Simulation summary

r2SCAN on r2SCAN+rVV10 geometries run on bare Rh(111), Cl atom (in Cl2Si; bonded to Si; one of 2 alike) of reacted Si2Cl6 (split into 2 × Cl2Si (on Rh) and 2 × Cl (on Rh)), coverage 1.01 per nm² (remark: other products may be lower) finished: Bader charge of Cl (ground state) = -0.73 e, Bader charge of Cl (with the core hole, counting its charge) = -0.05 e, adsorbate's gain of Bader electrons with the core hole (which overstates the charge transfer) = 0.99, range of the initial-state Cl 2p3/2 shifts over the like atoms (highest less lowest) = 0.07 eV
r2SCAN on r2SCAN+rVV10 geometries run on dimerized Si(100) (2×1) with a monolayer of H, one on each dimer atom, Cl atom (bonded to In; one of 3 alike) of intact adsorbed InCl3, coverage 0.85 per nm² (remark: at best metastable, as a reacted form is lower) finished: Bader charge of Cl (ground state) = -0.58 e, Bader charge of Cl (with the core hole, counting its charge) = 0.08 e, adsorbate's gain of Bader electrons with the core hole (which overstates the charge transfer) = 0.15, range of the initial-state Cl 2p3/2 shifts over the like atoms (highest less lowest) = 0.13 eV